Simulation summary

compound & space group & functional & calculated smallest direct gap [eV] \\
\hline
tetragonal ZnIn$_{2}$SnN$_{4}$ & I$\bar{4}$, #82 & SCAN0 & 1.584 \\